When a gallium-for-tin substitution (Ga_Sn) (site 1 of 2) in Ca2Sn3O8 (space group C2/m, No. 12) (1-in-6 replacement) is calculated with DFT (PBEsol), the net μ_spin per cell is 1 μB and the maximum spin magnetic moment on a single atom is 0.143 μB.

When a niobium-for-silicon substitution (Nb_Si) in X1-La2SiO5 (1-in-4 replacement) is calculated with DFT (PBEsol), the net μ_spin per cell is 1 μB and the maximum spin magnetic moment on a single atom is 0.274 μB.

When a (110)-oriented Ir3InAl2 surface (space group P4/mmm, No. 123) (6.3 Å thick film) is calculated with r2SCAN meta-GGA, the mean nearest-neighbour distance is 2.588 Å, the slab thickness d between the centres of the outermost atoms is 4.854 Å and the minimum atomic pair distance r_min is 2.496 Å.

When a (100)-oriented MnAuAg surface (space group I4mm, No. 107) (5.0 Å thick film) is calculated with HSE06 hybrid DFT, the magnetic moment is 1.58 μB/atom.

When the neutral aluminum vacancy (V_Al) in Zr3Rh2AuAl3 (space group P-62m, No. 189) (simulation box of 27 atoms) is calculated with DFT (PBEsol), the near-Fermi-level density of states (DOS, window half-width ≈ 0.4 eV) is 0.484 states/eV per atom.

When W substituting for Si in chalcopyrite ZnSiP2 (space group I-42d) (1 in 8) is calculated with r2SCAN meta-GGA, the net μ_spin per cell is 1.996 μB and the maximum spin magnetic moment on a single atom is 1.249 μB.

When a lead-for-antimony substitution (Pb_Sb) in PdSbF6 (space group Fm-3m, No. 225) (1-in-4 replacement) is calculated with r2SCAN meta-GGA, the a is 8.520 Å, the average distance from the dopant site to its 6 nearest neighbors is 2.340 Å and the ΔV/V (per-atom volumes) is 2.788 %.

When a (0001)-oriented alpha-Ga2O3 surface (space group R-3c, No. 167) (6.7 Å thick film) is calculated with r2SCAN meta-GGA, the electron affinity is 3.57 eV. Experiment gives Ga2O3 (C2/m) an electron affinity of 4 eV.